First-principles data

harmonic transition-state theory on RPBE//rev-vdW-DF2 gives MoOCl* dissociation to MoO* + Cl* at the (321) surface of molybdenum a base-10 logarithm of the forward reaction rate constant in s⁻¹ at 200 °C of 11.1, a base-10 logarithm of the forward reaction rate constant in s⁻¹ at 300 °C of 11.3, a base-10 logarithm of the forward reaction rate constant in s⁻¹ at 400 °C of 11.5 and a log10 of the backward rate constant in site⁻¹ s⁻¹ at 300 °C and unit coverages of 6.7.

r2SCAN+rVV10 predicts that the reaction Si-O + HF → Si-F + H-O of one molecule with one Si-O bond in methylated silica glass (SiCOH) with three Si atoms for every two methyl groups (simulation cell Si27C18O45H54) (lowest value found among bonds of this type) (remark: this method missed its lab check on reaction energies; the glass is a bond-switching model) has a product-state energy with the free molecule plus empty glass as the zero of energy (negative = more stable) of -0.81 eV.

r2SCAN+rVV10 predicts that the Cu2 cluster on a (101)-oriented α-cristobalite SiO2 substrate with an areal density of 4.9 Si-CH3/nm² (adsorption only, no surface reaction) (remark: this method missed its lab check) has an energy of the heaped or upright form less the flat-lying form of -0.26 eV.

PBEsol + Boltzmann transport with a constant mean free path gives cubic BeNi in #221 (relaxed using the r2SCAN functional) (remark: the same calculation in r2SCAN missed its lab check; the lattice has imaginary phonons at 295 K in one or more functionals; the mean Hall coefficient's sign depends on the scattering that is assumed) an ordinary low-field Hall coefficient RH at 295 K (negative for electrons) of -0.627 ×10⁻¹⁰ m³/C.

r2SCAN+rVV10 gives the clean Al(111) surface after uptake of 4.8 Cl atoms/nm² (surface unit cell of 0.83 nm²) (remark: a rebuilt layer, which a real surface needn't reach; from a provisional projection) an initial-state average ICOHP of the back bonds to Al left unbroken, for surface Al that gains 1 added Cl neighbours of -1.94 eV and an average back-bond ICOHP to Al after surface modification (unbroken bonds, surface Al with 1 added Cl) of -1.99 eV.

r2SCAN+rVV10 predicts that a free-standing (110) slab of nonpolar orthorhombic (Pbcn) ZrO2 with 2 cation layers (indexing cell: 5.0 × 5.6 × 5.2 Å, adsorbates: none, symmetry: constrained) (remark: this method missed its lab check; the Pbcn crystal isn't quite a minimum; keeps its phase only while its symmetry is held) has a surface relaxation of the metal-layer spacing d_1,2 compared with the bulk crystal (first layer outermost, mean of both surfaces) of -0.6 %.

LAK on r2SCAN geometries predicts that a Ga atom (bonded to 4 O; 3.32 Å from the defect) at interstitial H (charge -1; as H on metal; nearest metals Ga at 1.6 Å, Ga at 3.3 Å, Zn at 3.5 Å, Zn at 3.5 Å and Ga at 3.6 Å) in low-density a-InGaZnO4 (ρ = 4.75 g/cm³) (remark: such values missed their lab check; a learned potential made the glass; usually not the lowest form at this charge; includes a lasting rearrangement of the glass) has a nuclear quadrupole coupling constant C_Q of ⁷¹Ga of 15.0 MHz.

r2SCAN+rVV10 gives an anatase TiO2 supercell of 12 formula units with 4 Ti replaced by Al and 2 O vacancies (SQS, no configurational averaging, zero stress, space group: P1) (remark: not checked against measurements) an Al-site ECoN of 4.8, a maximum atomic displacement of Al relative to its ideal position of 0.41 angstrom and a maximum atomic displacement of O relative to its ideal position of 1.18 angstrom.

DD-PBE0 on HSE06 geometries predicts that a complex of a carbon-for-silicon substitution and interstitial hydrogen in zinc-blende SiGe (an ordered alloy, charge 0, spin 1/2, about C3v symmetry, nucleus: Si with 4 Ge at 2.39 to 2.40 Å, 5.81 Å from the atom with the most spin, mean of 3 alike) (remark: the isotropic part lacks core polarization) has an isotropic hyperfine constant a(²⁹Si) of -27.8 MHz and an anisotropic part b of the silicon-29 hyperfine interaction (where A∥ = a + 2b) of -2.79 MHz.

r2SCAN-D4//ωB97X-D3(BJ) predicts that gaseous SnCl3(NSi2H6) (name: trichloro(disilylamido)tin) (remark: not checked against measurements; the ion is at best metastable) has an adiabatic ionization energy (AIE) of 9.09 eV.

HSE06 on r2SCAN+rVV10 geometries gives polar o-ZrO2 with 3.12% of the cations replaced by Mg and 1.56% of the O sites left vacant as compensation ((001) layer under equibiaxial strain of +2%, one Zr31MgO63 special quasi-random cell, domain-wall-free polarization reversal through the tetragonal phase) (remark: the band's highest image may be no saddle; the tetragonal structure is no minimum here, so the path may pass by others) a computed Eg (at the transition state) of 5.49 eV.

RPBE ΔSCF on r2SCAN+rVV10 geometries predicts that an F atom (in F5Mo; bonded to Mo, and to Rh of the surface; F-Mo 1.94 Å, F-surface Rh 2.27 Å; one of 2 alike) of the adsorbed product of the step MoF6 → MoF5* + F* on pristine Rh(111) (θ = 1.01 nm⁻²) (remark: its lab check passed, but had no case like this; the product may have lower forms) has a F 1s binding energy (referenced to the Fermi level, calibrated to one measured line) of 683.74 eV.

DFT-r2SCAN gives a Ga atom (bonded to 4 O; 3.60 Å from the defect) at an O vacancy (charge +2; the missing O was bonded to 3 In; nearest metals In at 2.3 Å, In at 2.5 Å, In at 3.0 Å, In at 3.2 Å and In at 3.5 Å) in amorphous In-Ga-Zn oxide (In:Ga:Zn = 10:1:1) (remark: such values missed their lab check; a learned potential made the glass) a nuclear quadrupole coupling constant C_Q of ⁷¹Ga of 16.0 MHz and a η (EFG) of 0.74.

DD-PBE0 on HSE06 geometries predicts that a tantalum-for-silicon substitution in β-Si3N4 (charge 0, spin 1/2, about Cs symmetry, nucleus: Si with 4 N at 1.69 to 1.77 Å, 2.97 Å from the atom with the most spin) (remark: the isotropic part lacks core polarization) has an isotropic hyperfine constant a(²⁹Si) of -44.4 MHz and an anisotropic part b of the silicon-29 hyperfine interaction (where A∥ = a + 2b) of -1.33 MHz.

HISS predicts that an N dangling bond (backed by three Ga) with O in place of the N near the interface of SiO2 on the polar faces of Al0.25Ga0.75N (1.1 Å into the Al0.25Ga0.75N from interface 2, the N face, (000-1), of Al0.25Ga0.75N against SiO2) (remark: one site in one model; shallow levels aren't counted) has a stable charge from the valence band maximum to the conduction band minimum of Al0.25Ga0.75N of 0.00 e.

DFT-r2SCAN gives the 13 O atoms (those within 4 Å of the defect) at an O vacancy holding one H (charge +1; as H on metal; the missing O was bonded to 2 Ga and 1 Zn; nearest metals Ga at 1.8 Å, Zn at 2.3 Å, Ga at 2.3 Å, Zn at 3.1 Å and Ga at 3.1 Å) in amorphous In-Ga-Zn oxide (In:Ga:Zn = 1:3:6) (remark: not checked against measurements; a learned potential made the glass; without the cell's charged background, about 0.2 eV higher per unit of positive charge) an initial-state ⟨EB(defect) − EB(no defect)⟩ for the O 1s level of the same atoms of 0.12 eV.

B2GP-PLYP-D3(BJ)//ωB97X-D3(BJ) predicts that the dipolar dissociation (DD) channel e⁻ + O2CH → O⁻ + [HCO]⁺ + e⁻ (gas phase) (parent molecule: the neutral radical of the formato ligand) (remark: not checked against measurements) has a thermodynamic energy threshold E_thr at 0 K of 10.85 eV.

r2SCAN-D4//ωB97X-D3(BJ) predicts that the gas-phase dissociation BCl(NMe2)2 → BCl(NMe2) + NMe2 (remark: not checked against measurements) has a bond strength (BDE, 0 K) of 4.35 eV.

HSE06 on r2SCAN+rVV10 geometries predicts that P42/nmc tetragonal Hf0.5Zr0.5O2 containing 6.25% silicon on the metal sites (lattice-matched to the polar phase's (001) plane under -2% biaxial strain, own minimum-energy orientation, cation disorder from a single Hf15Zr15Si2O64 SQS) (remark: not checked against measurements; the tetragonal cell is distorted, and is tetragonal only on average) has a highest occupied level relative to that of the polar Pca2_1 film, aligned at the anions of -0.19 eV and a conduction-band offset relative to the polar Pca21 film (anion-aligned) of 0.01 eV.

PBE0-D3(BJ)//ωB97X-D3(BJ) predicts that MoCl4 + N2H4 → Mo(NH2)2Cl4 (gas phase, oxidative addition) (remark: the same calculation in ωB97M-V missed its lab check on activation energies) has an enthalpy of the activated complex at 298 K relative to the separated-reactant asymptote (triplet route, elementary step 2 of 2) of 43.8 kJ/mol.

r2SCAN with HSE06 band edges + a polaron self-interaction correction gives Na on Hf's site in HfZrO4 in Cmmm (remark: such peaks were too low in GaN) a luminescence band maximum for radiative capture of an electron by the defect with charge -2 of 2.74 eV.

transition-state theory on optB88-vdW//r2SCAN+rVV10 gives the reaction [C5HF6O2]* + Mo(CO)6 → [C5HF6O2]Mo(CO)5* + CO at a full inhibitor layer of hexafluoroacetylacetone (enol) (bound by Hhfac + OH* → C5HO2F6* + H2O; 2.7 per nm²), less one molecule per cell, on amorphous Al2O3 with 7.2 OH/nm² (A = 1.11 nm², P = 10 Pa) (remark: not checked against measurements; one patch of a glass that a learned potential made; the slab has a lower form; with estimated vibrations) an Arrhenius activation energy of the reaction from the adsorbed state at 250 °C of 1.84 eV, a lg(k/s⁻¹) for the reaction starting from the adsorbed state, 250 °C of -5.5, a base-10 logarithm of the reverse rate coefficient in s⁻¹ at 250 °C of 12.1 and a log10 of the fraction of impinging molecules that react at 250 °C of -16.2.

optB88-vdW//rev-vdW-DF2 gives the (110) tetragonal Al3Zr surface in #139 (outer planes as cut: Al2Zr2/Al4/Al2Zr2/Al4 at depths of 0.0/1.4/2.8/4.3 Å, axes: 4.0 × 4.0 × 17.3 Å) (remark: not checked against measurements) a surface energy per unit area (at mid-range chemical potentials) of 2.04 J m-2.

DFT-r2SCAN predicts that a single interstitial Mo atom in a-Zr2Al2O7 (in the +1 charge state, mean over the most stable site of each cell) (remark: this method missed its lab check; a learned potential made the glass) has a nearest-neighbor distance of Mo of 2.04 angstrom.